DFT results

ScGaO3 (P63/mmc), neutral Sc-on-Ga antisite, 30-atom cell by DFT (PBEsol) => average nearest-neighbor outward relaxation at the defect site 0.082 angstrom, maximum host-atom displacement 0.148 angstrom